Calculated properties

Yb5Sn3 (space group I4/mcm), neutral C interstitial, 32-atom cell by HSEsol => average DOS within approximately ±0.4 eV of the Fermi level 0.625 states/eV per atom
Mg-Ni-In compound Mg₂NiIn₈ (space group P4/mmm, #123) by DFT-LDA => average DOS within approximately ±0.4 eV of the Fermi level 0.418 states/eV per atom
ScAl2 (space group Cmmm), neutral Al interstitial, 72-atom cell by DFT (PBEsol) => average DOS within approximately ±0.4 eV of the Fermi level 0.412 states/eV per atom
Co3NiGe8 (space group C2), neutral Co vacancy (site 3 of 3), 36-atom cell by HSE06 hybrid DFT => average DOS within approximately ±0.4 eV of the Fermi level 0.236 states/eV per atom
Sc-Co-Ni-Ga compound Sc₂CoNiGa₁₀ (space group P4/mmm, #123), neutral Ga-on-Sc antisite defect, 28 atoms/cell by DFT (PBEsol) => average DOS within approximately ±0.4 eV of the Fermi level 0.343 states/eV per atom
C15 Mo₂Zr, Ta-for-Zr substitution, 1/8 substitution by rev-vdW-DF2 => average DOS within approximately ±0.4 eV of the Fermi level 0.645 states/eV per atom
Sc5TeSe5 (space group P-1) by r2SCAN-L => average DOS within approximately ±0.4 eV of the Fermi level 0.514 states/eV per atom
Hf₂ZrTi₃N₆ (hafnium zirconium titanium nitride) (space group Cm, #8), Bi-for-Ti substitution (site 3 of 3), x_Bi = 11.1% by r2SCAN meta-GGA => average DOS within approximately ±0.4 eV of the Fermi level 0.347 states/eV per atom
Sr₂IrGaO₆ (strontium iridium gallium oxide) (space group C2/m, #12), neutral missing Sr atom, 30 atoms/cell by r2SCAN meta-GGA (remark: doubtful: two programs disagree under PBEsol) => average DOS within approximately ±0.4 eV of the Fermi level 0.274 states/eV per atom, total magnetization of the cell 2.405 μ_B, maximum atom-resolved spin moment 1.106 μ_B
UAsSb (space group P4/nmm, #129) by DFT (PBEsol) => average DOS within approximately ±0.4 eV of the Fermi level 1.930 states/eV per atom, maximum atom-resolved spin moment 1.593 μ_B
Ru7CuAl6 (space group P4/mmm) by vdW-DF3-opt1 => average DOS within approximately ±0.4 eV of the Fermi level 0.891 states/eV per atom
Sr₂Ir₅Ge₄ (strontium iridium germanide) (space group Fmmm, #69), neutral missing Ir atom (site 1 of 3), 33 atoms/cell by r2SCAN meta-GGA => average DOS within approximately ±0.4 eV of the Fermi level 0.367 states/eV per atom
Mg-Ga-Sn compound Mg₅GaSn (space group P4/mmm, #123), Cd-for-Ga substitution, 1/8 substitution by AM05 (remark: doubtful) => average DOS within approximately ±0.4 eV of the Fermi level 0.295 states/eV per atom
Sr₂AgCu₃Sb₄ (strontium silver copper antimonide) (space group P4̄m2, #115), neutral missing Cu atom (5-fold site), 30 atoms/cell by DFT (PBEsol) => average DOS within approximately ±0.4 eV of the Fermi level 0.348 states/eV per atom
Ag-Cu-Al compound Ag₂Cu₃Al₈ (space group Cmmm, #65), neutral Ag-on-Cu antisite defect (14-fold site), 26 atoms/cell by WC => average DOS within approximately ±0.4 eV of the Fermi level 0.260 states/eV per atom
TaNb₃C₅ (tantalum niobium carbide) (space group Cm, #8) by r2SCAN meta-GGA => average DOS within approximately ±0.4 eV of the Fermi level 0.363 states/eV per atom, enthalpy of mixing ΔH_mix from the I4/m end members Ta₄C₅ and Nb₄C₅ 0.262 meV atom⁻¹
FeAlGe (iron aluminum germanide) (space group P4/nmm, #129), Ga-for-Al substitution, 1/8 substitution by HSE06 hybrid DFT => average DOS within approximately ±0.4 eV of the Fermi level 0.307 states/eV per atom
ytterbium nickel borocarbide (space group I4/mmm, #139), Fe-for-Ni substitution, x_Fe = 10% by HLE17 => average DOS within approximately ±0.4 eV of the Fermi level 0.227 states/eV per atom
Ca-Ir-Sn compound Ca₃Ir₄Sn₄ (space group I4̄3m, #217) by r2SCAN meta-GGA => average DOS within approximately ±0.4 eV of the Fermi level 0.449 states/eV per atom
CdSn₇O₈ (cadmium tin oxide) (space group Pmm2, #25), neutral missing O atom (site 2 of 5), 32 atoms/cell by HSE06 hybrid DFT (remark: doubtful: the average over energy may be far from the value at the Fermi level itself, and can even change the other way) => average DOS within approximately ±0.4 eV of the Fermi level 0.043 states/eV per atom
Sn₂S₃Te (space group P3m1, #156) by HSE06+D3(BJ) => average DOS within approximately ±0.4 eV of the Fermi level 0.147 states/eV per atom
Hf-Nb-Mo compound Hf₂NbMo₃ (space group R3̄m, #166), Zr-for-Hf substitution, 1/8 substitution by r2SCAN meta-GGA => average DOS within approximately ±0.4 eV of the Fermi level 0.682 states/eV per atom
Ba-Pd-Au compound Ba₃Pd₄Au₄ (space group I4̄2m, #121), neutral missing Ba atom, 33 atoms/cell by r2SCAN+SOC => average DOS within approximately ±0.4 eV of the Fermi level 0.450 states/eV per atom
Ti3Se4 (space group P63/m), Hf substituting for Ti, 1 in 12 by HISS (remark: doubtful: the average over energy may be far from the value at the Fermi level itself, and can even change the other way) => average DOS within approximately ±0.4 eV of the Fermi level 0.316 states/eV per atom
Y2RhPd (space group P4/mmm), neutral Y vacancy, 32-atom cell by HSE03 => average DOS within approximately ±0.4 eV of the Fermi level 0.480 states/eV per atom
MnP-type platinum silicide by DFT (PBEsol) => average DOS within approximately ±0.4 eV of the Fermi level 0.235 states/eV per atom
NiAs-type SnAu, Si-for-Sn substitution, x_Si = 6.25% by SCAN => average DOS within approximately ±0.4 eV of the Fermi level 0.300 states/eV per atom
Ba-Ca-Zn-In compound BaCaZnIn (space group F4̄3m, #216), Na-for-Ca substitution, 1/8 substitution by HSE06 hybrid DFT (remark: doubtful) => average DOS within approximately ±0.4 eV of the Fermi level 0.651 states/eV per atom
vanadium disilicide (space group P3₂12, #153), Bi-for-vanadium substitution, 1/9 substitution by DFT (PBEsol) => average DOS within approximately ±0.4 eV of the Fermi level 0.432 states/eV per atom
Ba-Sr compound Ba₃Sr (space group P6̄m2, #187), Cs-for-Ba substitution (next to 12 Ba), 1/27 substitution by DFT (PBEsol) => average DOS within approximately ±0.4 eV of the Fermi level 1.632 states/eV per atom
FeZnSnO₄ (iron zinc tin oxide) (space group Imma, #74), neutral Fe-on-Sn antisite defect, 28 atoms/cell by r2SCAN+rVV10 => average DOS within approximately ±0.4 eV of the Fermi level 0.185 states/eV per atom, near-E_F spin polarization -96.47 %, total magnetization of the cell 22.02 μ_B, maximum atom-resolved spin moment 3.779 μ_B
HfMoGa6 (space group P4/mmm), neutral Ga-on-Mo antisite, 32-atom cell by r2SCAN+SOC => average DOS within approximately ±0.4 eV of the Fermi level 0.310 states/eV per atom